Calculated properties

| formula | system | method | remark | result |
|---|---|---|---|---|
| an interstitial O2 molecule in amorphous In-Ga-Zn oxide (In:Ga:Zn = 1:4:1) | at a site beside a void where it rests at charge 0 as a triplet O2 molecule, with O bonded to no metal, and O bonded to no metal, Fermi level at the conduction band minimum, against O2 gas | HISS | a learned potential made the glass; not checked against measurements, and a related check on crystals missed; without dispersion; one site in one model | formation energy (charge 0) 0.78 eV; formation energy (charge -1) -0.68 eV; formation energy (charge -2) -1.66 eV |
| interstitial O in amorphous In-Ga oxide (In:Ga = 2:1) | at a site where it rests at charge 0 as a peroxide ion, with O bonded to Ga at 1.98 Å, In at 2.26 Å, and O bonded to In at 2.22 Å, In at 2.24 Å, Fermi level at the conduction band minimum, against ½O2 | HSE06 (relaxed in HSE06) | a learned potential made the glass; not checked against measurements, and a related check on crystals missed; one site in one model | formation energy (charge 0) 0.96 eV; formation energy (charge -1) 0.61 eV; formation energy (charge -2) -0.60 eV |
| Ti(NH)Br3 on N/Ti-terminated TiN(100) | - | optB88-vdW//rev-vdW-DF2 | the same calculation in rev-vdW-DF2 missed its lab check | formation energy (against Ti(s), HBr(g), NH3(g) and H2(g)) -7.93 eV |
| cyclo-[C(CH(CH3)2)CH2CH2CH(CH3)CH2CH2] on Ru(10-11) | - | rev-vdW-DF2 | this method missed its lab check | formation energy (against CH4(g) and H2(g)) 5.72 eV |
| interstitial F in amorphous In-Zn oxide (In:Zn = 1:3) | at a site where it rests at charge -1 as a fluoride ion, with F bonded to Zn at 2.03 Å, Zn at 2.09 Å, Zn at 2.26 Å, Fermi level at the conduction band minimum, against ½F2 | r2SCAN | a learned potential made the glass; not checked against measurements; one site in one model | formation energy (charge -1) -3.08 eV |
| IrF adsorbed on Ir(111) already carrying 7.8 O adatoms per square nanometre | supercell area of 1.03 nm² | optB88-vdW//rev-vdW-DF2 | the same calculation in rev-vdW-DF2 missed its lab check on clean surfaces | formation energy (against Ir(s), HF(g) and H2(g)) 1.53 eV; change in adsorption energy from the clean surface (positive if weaker) 0.96 eV |
| CNH2 adsorbate on an ε-TaN(10-11) slab with N termination | - | r2SCAN+rVV10//rev-vdW-DF2 | the same calculation in rev-vdW-DF2 missed its lab check | formation energy (against CH4(g), NH3(g) and H2(g)) 0.54 eV |
| cyclo-CH2CH2CHCHCH2CHCHCH adsorption structure on Cu(111) | - | r2SCAN+rVV10//rev-vdW-DF2 | the same calculation in rev-vdW-DF2 missed its lab check | formation energy (against CH4(g) and H2(g)) 8.82 eV |
| BN adsorbate on RuAl(100), Al-terminated | - | r2SCAN+rVV10//rev-vdW-DF2 | the same calculation in rev-vdW-DF2 missed its lab check | formation energy (against BH3(g), NH3(g) and H2(g)) -0.33 eV |
| cyclo[CH2CH2CH2CH2CH] adsorbed on Si-terminated Mo3Si(110) | - | r2SCAN+rVV10//rev-vdW-DF2 | the same calculation in rev-vdW-DF2 missed its lab check | formation energy (against CH4(g) and H2(g)) 3.66 eV |
| O vacancy near the o-Hf0.5Zr0.5O2(100)/a-SiO2 interface | 5.7 Å into the amorphous SiO2 from interface 1, at a site bonded to 2 Si, Fermi level at the VBM of orthorhombic Hf0.5Zr0.5O2, against O2 molecules | r2SCAN | one site in one model; includes a wider rearrangement of the stack; not converged with the cell's size; not checked against measurements | formation energy (charge +2) 0.71 eV; formation energy (charge +1) 3.23 eV |
| AlClI adsorbed on Al/Rh-terminated RhAl(110) | - | RPBE//rev-vdW-DF2 | the same calculation in rev-vdW-DF2 missed its lab check; a pose with a barely broken bond is lower; some starts fell apart, so it may be short-lived | formation energy (against Al(s), HCl(g), HI(g) and H2(g)) -3.26 eV |
| Co(CH3CH(CH3)NC(CH2)NCH(CH3)CH3)(iPr-amd) adsorbed on Si-terminated CoSi2(111) | iPr-amd: N,N'-diisopropylacetamidinate | optB88-vdW//rev-vdW-DF2 | the same calculation in rev-vdW-DF2 missed its lab check | formation energy (against Co(s), CH4(g), NH3(g) and H2(g)) 11.72 eV |
| N on O's site in amorphous InGaZnO4 of low density (5.53 g/cm³) | at an O site originally bonded to Ga at 1.83 Å, Zn at 1.98 Å, In at 2.16 Å, Zn at 2.49 Å, Fermi level at the conduction band minimum, against ½N2 and ½O2 | r2SCAN | a learned potential made the glass; not checked against measurements, and a related check on crystals missed; a single hole may be bound too weakly; one site in one model | formation energy (charge 0) 4.44 eV |
| interstitial O in amorphous In-Ga oxide (In:Ga = 1:1) | at a site where it rests at charge 0 as a peroxide ion, with O bonded to Ga at 1.91 Å, In at 2.34 Å, and O bonded to In at 2.13 Å, In at 2.28 Å, Fermi level at the conduction band minimum, against ½O2 | r2SCAN | a learned potential made the glass; not checked against measurements, and a related check on crystals missed; one site in one model; includes a lasting rearrangement of the glass | formation energy (charge 0) 0.71 eV; formation energy (charge -2) -1.37 eV |
| F-doped amorphous In-Ga-O (one F_O, In:Ga = 3:1) | O site, original bond lengths 1.93 Å (Ga) and 2.14, 2.16, 2.27 Å (In), Fermi energy at the CBM, relative to ½F2 and ½O2 | HSE06 | a learned potential made the glass; not checked against measurements; one site in one model | formation energy (charge +1) -0.83 eV; formation energy (charge -1) 1.58 eV |
| self-trapped holes (a peroxide at charge +2) in amorphous In-Ga-Zn oxide (In:Ga:Zn = 3:1:1) | on atoms within a few Å of an O site at the top of the valence band, originally bonded to Zn at 1.93 Å, In at 2.15 Å, In at 2.22 Å, In at 2.26 Å, Fermi level at the conduction band minimum, against the perfect film | HSE06 | a learned potential made the glass; not checked against measurements, and a related check on crystals missed; a single hole may be bound too weakly; one site in one model; includes a lasting rearrangement of the glass | formation energy (charge +1) 1.98 eV |
| fluorine interstitial (F_i) in a-In-Ga-Zn-O with In:Ga:Zn = 1:2:1 | at a site where it rests at charge -1 as a fluoride ion, with F bonded to Ga at 2.18 Å, In at 2.19 Å, Zn at 2.49 Å, Fermi level at the conduction band minimum, against ½F2 | r2SCAN | a learned potential made the glass; not checked against measurements; one site in one model | formation energy (charge -1) -3.05 eV |
| BOC(CH3)(CHC(CH3)(O)) on Rh(111) | - | rev-vdW-DF2 | this method missed its lab check | formation energy (against BH3(g), H2O(g), CH4(g) and H2(g)) 1.81 eV |
| AlH2Cp adsorbed on Al/Sc-terminated Al3Sc(111) | - | r2SCAN+rVV10//rev-vdW-DF2 | the same calculation in rev-vdW-DF2 missed its lab check; some starts fell apart, so it may be short-lived | formation energy (against AlH2Cp(g)) -1.87 eV; formation energy (against Al(s), CH4(g) and H2(g)) 5.54 eV |
| Mo(CH2CHCH2)(CO)/Mo(321) adsorption system | - | RPBE//rev-vdW-DF2 | the same calculation in rev-vdW-DF2 missed its lab check | formation energy (against Mo(s), CH4(g), H2O(g) and H2(g)) 3.46 eV |
| Hf(N(CH3)2)2(NH) adsorbed on Hf/N-terminated HfN(100) | - | RPBE//rev-vdW-DF2 | the same calculation in rev-vdW-DF2 missed its lab check; the program warned about an electronic state | formation energy (against Hf(s), CH4(g), NH3(g) and H2(g)) 2.58 eV |
| interstitial O in amorphous In-Ga-Zn oxide (In:Ga:Zn = 2:3:1) | at a site where it rests at charge 0 as a peroxide ion, with O bonded to Ga at 1.94 Å, In at 2.25 Å, Ga at 2.29 Å, and O bonded to In at 2.21 Å, In at 2.35 Å, Fermi level at the conduction band minimum, against ½O2 | r2SCAN | a learned potential made the glass; not checked against measurements, and a related check on crystals missed; a single hole may be bound too weakly; one site in one model; a lower form of another sort isn't counted | formation energy (charge -1) 0.39 eV |
| fluorine interstitial (F_i) in a-In-Ga-Zn-O with In:Ga:Zn = 2:2:1 | fluoride site in the -1 state, F–cation distances 2.15 Å (Ga), 2.25 Å (Ga), 2.27 Å (In), EF at the CB edge, w.r.t. ½F2 | HSE06 | a learned potential made the glass; not checked against measurements; one site in one model | formation energy (charge -1) -2.80 eV |